Computed values

According to r²SCAN, Cu3AuGe in Cmcm has a 3d-projected local density of states at the Fermi level per eV per copper atom of 0.10, a 5d-projected local density of states at the Fermi level per eV per gold atom of 0.084, a 4s-projected local density of states at the Fermi level per eV per germanium atom of 0.072 and a 4p-projected local density of states at the Fermi level per eV per germanium atom of 0.46. At the r²SCAN level, CoRh5Ir2 in I4/mmm shows a total magnetic moment per atom of 0.00 μB/atom. According to r2SCAN+U+rVV10, K2Fe2Cl7 in No. 12 has an E above hull of 98 meV per atom and a mass per unit volume of 2.11 g/cc. According to r²SCAN, BiSc4N2S in No. 187 has a maximum ρλ over the transport axes of 52.0 ×10⁻¹⁶ Ω m². According to r²SCAN, Ti2Pd9Zn in No. 123 has an absorption cross section per particle volume (C_abs/V) for a small sphere immersed in water, 400 to 700 nm of 8.9 μm²/μm³ and an absorption cross section per particle volume (C_abs/V) for a small sphere immersed in water, 700 to 1350 nm of 2.4 μm²/μm³. According to r²SCAN, Hf4AlSi in No. 97 has a calculated band-gap energy of 0.00 eV. At the r²SCAN level, Ce3Si2S8Cl in No. 15 shows an average partial charge on cerium by Bader partitioning of 1.97 e, an average partial charge on silicon by Bader partitioning of 2.73 e, an average partial charge on sulfur by Bader partitioning of -1.33 e and an average partial charge on chlorine by Bader partitioning of -0.75 e. At the r2SCAN with spin–orbit coupling level, calcium zinc oxysulfide in No. 186 shows a spin-orbit-induced spin splitting in the valence band of 0.00 meV and a spin splitting ΔCB of 0.00 meV. According to r²SCAN, Ta3VMo8 in No. 71 has a Bader volume averaged over Ta sites of 15.3 Å³, a Bader volume averaged over V sites of 11.2 Å³ and a Bader volume averaged over Mo sites of 16.8 Å³. According to r²SCAN, YTi2Zn9 in No. 166 has an Y 4d orbital occupancy per atom of 2.9, an Y 4d-band center vs. EF (occupied states) of -2.36 eV, a Ti 3d orbital occupancy per atom of 3.1, a Ti 3d-band center vs. EF (occupied states) of -1.25 eV, a Zn 3d orbital occupancy per atom of 10 and a Zn 3d-band center vs. EF (occupied states) of -7.66 eV. According to r²SCAN, LaNiPdSb2 in No. 129 has a nearest-neighbour bond length d(Ni–Sb) of 2.51 angstrom, a nearest-neighbour bond length d(Pd–Sb) of 2.70 angstrom and a nearest-neighbour bond length d(La–Pd) of 3.40 angstrom. According to r2SCAN+rVV10, C2H2ClN3 in Pca21 has a linear pressure coefficient of Eg of -173 meV/GPa, a calculated band gap volume deformation potential of 2.41 eV, a calculated volume deformation potential of the minimum direct band gap of 1.01 eV and a B of 14.0 GPa.